Simulation summary

Crystal  Space group  Method  Remark  Energy of mixing from CaSe and CaO in the Fm-3m structure [meV/atom]
Ca2SeO  P4/mmm  DFT (PBEsol)  doubtful: the cell and its end members may not have kept one structure  411.5
Ca4SeO3  Pm-3m  DFT (PBEsol)  doubtful: the cell and its end members may not have kept one structure  382.9